monoclinic Sn2PbGeTe4 (space group Cm), (201) face
functional: r2SCAN+rVV10
surface energy: 0.39 J/m2

monoclinic TlSbS2 (space group P21/c)
functional: r2SCAN
magnetic moment: 0.00 μB/atom

tetragonal PON (space group P41)
functional: Boltzmann equation in r2SCAN
share of the lattice thermal conductivity that is tunnelling between modes at 300 K by the Boltzmann equation in r2SCAN: 3.00 %
ratio of the best direction's lattice thermal conductivity to the worst's at 300 K by the Boltzmann equation in r2SCAN: 1.40
lattice thermal conductivity in r2SCAN at 300 K in the worst direction: 11.7 W/(m K)
mean width of the phonons, as a share of their frequency, at 300 K by the Boltzmann equation in r2SCAN: 1.50 %
mean lattice thermal conductivity at 300 K by the Boltzmann equation in r2SCAN: 13.23 W/(m K)

CuMg3O4 (space group I41/acd)
functional: r2SCAN+U+rVV10
computed band gap: 1.68 eV

cubic InPtLi2 (space group F-43m), wavelength: 633, thickness: 10
functional: PBEsol
mean absorption of a small sphere in water from 400 to 700 nm: 37.3 μm² per μm³
mean absorption of a small sphere in water from 700 to 1350 nm: 2.1 μm² per μm³
mean ε2 of the transitions between bands from 800 to 2500 nm: 24.5

Cd3Zn2TeSe4 (space group Imm2)
functional: an optimally tuned hybrid (PBE-based, with a spin-orbit correction)
computed excess of the least direct gap over the band gap, by the optimally tuned hybrid: 0.00 eV

orthorhombic PtGeS (space group Pca21)
functional: r2SCAN
computed least direct gap: 1.60 eV

triclinic W4Li2O8I3Br7 (space group P-1)
functional: Boltzmann equation in r2SCAN+rVV10
share of the lattice thermal conductivity that is tunnelling between modes at 300 K by the Boltzmann equation in r2SCAN: 10.00 %
mean width of the phonons, as a share of their frequency, at 300 K by the Boltzmann equation in r2SCAN: 2.10 %
mean lattice thermal conductivity in r2SCAN with dispersion forces at 300 K: 3.09 W/(m K)